Calculated properties

At the DD-r2SCANH with spin-orbit coupling level, LaCu$_{3}$Te$_{3}$ in R-3 shows a calculated band gap E$_{g}$ of 1.06 eV.